compound  symmetry  case  theory  cell volume per atom [Å3/atom]
Ti4Fe  I4/m  +0.8% biaxial strain in the (001) plane  MACE-MPA-0 (machine-learned potential)  15